Calculated properties

aluminum orthoarsenate in P2/c, #13
functional: time-dependent r2SCAN
main peak of electron energy loss by TDDFT: 27.7 eV

Be5CN2 in I-4m2, #119
functional: time-dependent LDA
main peak of electron energy loss by TDDFT: 22.6 eV